| Crystal | Case | Theory | Result |
|---|---|---|---|
| alpha-quartz GeO₂ | interstitial hydrogen (Hᵢ), charge +1, C1 symmetry, atom: the defect's H, with 1 O as neighbours | r²SCAN | distance H···O (to the nearest acceptor that the O-H faces) 2 Å; distance O···O (to the nearest acceptor that the O-H faces) 2.99 Å; angle O-H···O (to the nearest acceptor that the O-H faces) 178 degrees |
| C-type Y₂O₃ | nitrogen–hydrogen complex (N_O–Hᵢ), C1 geometry, q = 0 | HSE06 at r2SCAN's lattice | distance H···O (to the nearest acceptor that the defect's H faces) 2.183 Å; bond length N-H (at the defect) 1.030 Å |